We ran r²SCAN on trigonal TaWC (space group P3m1) and found that its elastic stiffness coefficient c13 is 193.8 GPa, its elastic stiffness coefficient c33 is 551.8 GPa, its elastic stiffness coefficient c44 is 161.2 GPa, its orientationally averaged unscreened plasma frequency is 5.836 eV, its Drude ħω_p (ab-plane component) is 5.607 eV and its Drude ħω_p (c-axis component) is 6.268 eV. When trigonal MgZn2Te3 (space group P3m1) is calculated with PBEsol, the elastic stiffness coefficient c13 is 27.93 GPa, the elastic stiffness coefficient c33 is 81.97 GPa, the elastic stiffness coefficient c44 is 14.68 GPa, the isotropic Poisson ratio (VRH) is 0.321, the speed of sound (longitudinal, polycrystalline) is 3.713 km s⁻¹ and the speed of sound (shear waves, polycrystal) is 1.907 km s⁻¹. When trigonal ordered In0.5Al0.5P (space group P3m1) ((0001)-plane biaxial strain: -1.6%) is calculated with PBEsol, the elastic stiffness coefficient c13 is 46.21 GPa, the elastic stiffness coefficient c33 is 164.6 GPa, the elastic stiffness coefficient c44 is 29.08 GPa, the strain energy per atom is 6.009 meV atom⁻¹, the mean in-plane normal stress in the tension-positive convention is -2.690 GPa and the isotropic Poisson ratio (VRH) is 0.306. When PdCuSn2 (space group P-3m1) is calculated with r²SCAN, the elastic stiffness coefficient c13 is 76.51 GPa, the elastic stiffness coefficient c33 is 164.6 GPa, the elastic stiffness coefficient c44 is 61.85 GPa, the orientationally averaged unscreened plasma frequency is 7.414 eV, the Drude ħω_p (ab-plane component) is 7.901 eV and the Drude ħω_p (c-axis component) is 6.329 eV. When tetragonal ordered Mg0.5Zn0.5O (space group P-4m2) is calculated with PBEsol, the elastic stiffness coefficient c13 is 119.2 GPa, the elastic stiffness coefficient c33 is 148.6 GPa, the elastic stiffness coefficient c44 is 69.49 GPa, the isotropic Poisson ratio (VRH) is 0.357, the speed of sound (longitudinal, polycrystalline) is 6.641 km s⁻¹ and the speed of sound (shear waves, polycrystal) is 3.135 km s⁻¹. When trigonal ordered Mg0.5Zn0.5Se (space group P3m1) ((0001)-plane biaxial strain: -0.5%) is calculated with PBEsol, the elastic stiffness coefficient c13 is 38.12 GPa, the elastic stiffness coefficient c33 is 99.55 GPa, the elastic stiffness coefficient c44 is 14.83 GPa, the strain energy per atom is 0.524 meV atom⁻¹, the mean in-plane normal stress in the tension-positive convention is -0.511 GPa and the isotropic Poisson ratio (VRH) is 0.350. We ran LDA on tetragonal NbMo2 (space group I4/mmm) and found that its elastic stiffness coefficient c13 is 166.0 GPa, its elastic stiffness coefficient c33 is 441.3 GPa, its elastic stiffness coefficient c44 is 87.45 GPa, its isotropic Poisson ratio (VRH) is 0.321, its speed of sound (longitudinal, polycrystalline) is 6.361 km s⁻¹ and its speed of sound (shear waves, polycrystal) is 3.267 km s⁻¹. We ran PBEsol on rhombohedral ordered AlAs0.5P0.5 (space group R-3m) and found that its elastic stiffness coefficient c13 is 70.22 GPa, its elastic stiffness coefficient c33 is 150.5 GPa, its elastic stiffness coefficient c44 is 57.88 GPa, its orientationally averaged unscreened plasma frequency is 5.460 eV, its Drude ħω_p (ab-plane component) is 5.583 eV and its Drude ħω_p (c-axis component) is 5.207 eV. We ran r²SCAN on tetragonal HfNbC2 (space group P4/mmm) and found that its elastic stiffness coefficient c13 is 113.9 GPa, its elastic stiffness coefficient c33 is 624.6 GPa, its elastic stiffness coefficient c44 is 191.2 GPa, its isotropic Poisson ratio (VRH) is 0.198, its speed of sound (longitudinal, polycrystalline) is 7.338 km s⁻¹ and its speed of sound (shear waves, polycrystal) is 4.503 km s⁻¹. When NiCuAl (space group P3m1) is calculated with PBEsol, the elastic stiffness coefficient c13 is 97.01 GPa, the elastic stiffness coefficient c33 is 306.4 GPa, the elastic stiffness coefficient c44 is 58.93 GPa, the orientationally averaged unscreened plasma frequency is 5.897 eV, the Drude ħω_p (ab-plane component) is 5.350 eV and the Drude ħω_p (c-axis component) is 6.862 eV. When BeZnSeTe (space group P3m1) is calculated with PBEsol, the elastic stiffness coefficient c13 is 30.83 GPa, the elastic stiffness coefficient c33 is 137.3 GPa, the elastic stiffness coefficient c44 is 27.51 GPa, the isotropic Poisson ratio (VRH) is 0.271, the speed of sound (longitudinal, polycrystalline) is 4.528 km s⁻¹ and the speed of sound (shear waves, polycrystal) is 2.539 km s⁻¹. We ran LDA on tetragonal Cd2BeSe3 (space group I-4m2) and found that its elastic stiffness coefficient c13 is 56.68 GPa, its elastic stiffness coefficient c33 is 95.15 GPa, its elastic stiffness coefficient c44 is 29.00 GPa, its isotropic Poisson ratio (VRH) is 0.343, its speed of sound (longitudinal, polycrystalline) is 4.116 km s⁻¹ and its speed of sound (shear waves, polycrystal) is 2.011 km s⁻¹.